Calculations on LiMg14InSeS15 (P4mm) with HSE06 hybrid DFT yield a total magnetic moment per atom of 0.00 μB per atom. With HSE06 hybrid DFT, we obtain for ZnBeGaPN4 (Pc) a mean atomic volume of 9.5 Å^3/atom. Calculations on Fe2Co (P4/mmm) with r2SCAN meta-GGA yield a modulus of rigidity of 102 GPa and a Young's modulus E of 260 GPa. Calculations on Bi4Ga5Rh3O18 (P2) with HSE06 hybrid DFT yield a computed band gap of 2.43 eV.